RPBE gives O at a vacancy of Os near Os on Al's site in Os2Al3 (I4/mmm) (replacing one 4e Al atom) (remark: not checked against measurements) a formation energy relative to that of off-center O on Al's site, at the 4e Al site of -0.82 eV.